Simulation summary

Q: What does LAK give for beta-pyrochlore KO6Os2?
A: The Os spin magnetic moment ms is 1.06 μB.

Q: What does B3LYP give for O6Os2Rb (Fd-3m)?
A: The Os spin magnetic moment ms is 0.89 μB.